monoclinic zirconium dioxide [P2<sub>1</sub>/c], Y atom occupying a Zr lattice site adjacent to a Mg atom occupying a Zr lattice site (Y<sub>Zr</sub>–Mg<sub>Zr</sub>), charge 0, spin 1/2, about C1 symmetry, nucleus: Zr with 7 O at 2.11 to 2.28 Å, 3.12 Å from the atom with the most spin
functional: PBEsol on HSE06 geometries
remark: the isotropic part lacks core polarization
anisotropic component (A∥ − A<sub>iso</sub>)/2 of the ⁹¹Zr hyperfine tensor: -0.43 MHz